r²SCAN+rVV10 predicts that P6_3/mmc BN(0001) grown on P4/mmm TiAl(101) (remark: an idealized interface; this method failed its lab check) has a relaxed-ion A/C of the interface of 1.5 m²/F and a relaxed-ion equivalent oxide thickness change ΔEOT of 0.5 Å.
r²SCAN+rVV10 predicts that Fm-3m TiN(100) on Fm-3m NaH(100) (remark: this method failed a lab check: work of separation) has an ideal work of separation of 0.47 J/m^2.
r²SCAN+rVV10 gives P2_1/c GeS2(001) grown on Fd-3m C(111) a shortest distance across the interface of 1.81 Å.
r²SCAN+rVV10 gives Pnnm RuSb2(010) grown on P2_1/c Ba2TiO4(001) an ideal work of separation of 0.55 J/m^2, a shortest distance across the interface of 2.00 Å and an interface dipole barrier of 2.05 eV.
r²SCAN+rVV10 with HSE06 band edges gives F-43m GaP(110) covered by I-4 Ni3P(110) (remark: this method failed a lab check: a barrier's change between two metals on one substrate) an n-type Schottky barrier height of 1.30 eV and a p-type Schottky barrier height of 0.92 eV.
r²SCAN+rVV10 gives the Ce(001)–La-terminated La2SiO5(010) (X1 oxyorthosilicate structure) interface (remark: this method failed its lab check) an ideal work of separation of 1.40 J/m^2, an effective work of adhesion min(W_sep, 2γ_metal) of 1.40 J/m^2 and a wetting angle θ of 92 degrees.
r²SCAN+rVV10 predicts that P63/mmc Ti3Al(0001) on Pm-3m SmRh(111) has an ideal work of separation of 3.63 J/m^2, a shortest distance across the interface of 2.44 Å and a work function of Ti3Al minus that of SmRh of 0.58 eV.
r²SCAN+rVV10 gives Pm-3m NbIr3(100) grown on I4_1/amd TiO2(112) (remark: this method failed a lab check: work of separation) an ideal work of separation of 2.51 J/m^2.
r²SCAN with HSE06 band edges gives In2AsP(110) covered by TiCu2Al (remark: this method failed its lab check) an n-type Schottky barrier height of -0.14 eV and a p-type Schottky barrier height of 0.89 eV.
DFT (r2SCAN) predicts that F-terminated diamond(111) covered by RhTe has an interfacial energy σ of -6.05 J/m^2.
r²SCAN+rVV10 gives P6_3/mmc RhTe(10-11) grown on C2/c LuNbO4(010) a shortest distance across the interface of 2.14 Å and an interface dipole barrier of 0.04 eV.
r²SCAN with HSE06 band edges predicts that ErBi on ZnO(0001) (remark: this method failed its lab check; 4f levels left out) has an n-type Schottky barrier height of -0.40 eV and a p-type Schottky barrier height of 2.90 eV.